At the MS-B86bl level, cubic Cs2CrBr6 (cesium chromium bromide) (space group Fm-3m) (under uniaxial strain of +3% in the [110] direction, other dimensions fixed) shows a calculated VBM–CBM gap of 0.00 eV.

At the PBEsol level, monoclinic intermetallic Au6Sn5 (space group C2/c) (+1.5% (001) biaxial strain, out-of-plane dimension fixed) shows a calculated VBM–CBM gap of 0.00 eV.